DFT (PBEsol) predicts that the band of the bend of OH bonded to Si (mixed with the motion of the slab's own bonds; Si-O stretch of OH bonded to Si; the 3rd highest in wavenumber of 4 such; one mode per cell) at the reacting site before the step O-H* + SiMe3(NMe2) → O-SiMe2(NMe2)* + CH4 on amorphous SiO2 with a surface OH density of 4.1 nm⁻² (simulation cell of 1.5 nm²) (remark: not checked against measurements; one small patch, and a learned potential made the glass; less sure, as it couples to atoms that were held) has an out-of-plane IR intensity per cell of 55 km/mol. DFT (PBEsol) gives the band of the Si-C stretch of CH3 bonded to Si (mixed with the wag of SiH2 bonded to C and Si; one mode per cell) at the reacting site after the step SiH3CH3(g) → SiH2CH3* + H* (at two bonded surface atoms (bare Si and bare Si)) on otherwise H-passivated (110) surface of Si (simulation cell of 1.3 nm²) (remark: not checked against measurements; the product may have lower forms; rough, from few k-points) an infrared intensity per cell, sum of the two in-plane polarizations of 5.6 km/mol.